At the rev-vdW-DF2 level, the reaction ZnCl* + H* → Zn* + HCl* on Rh(111) (remark: this method missed its lab check; no saddle, and the path may rise further) shows an activation energy along the proposed path, from separately adsorbed reactants of 1.31 eV.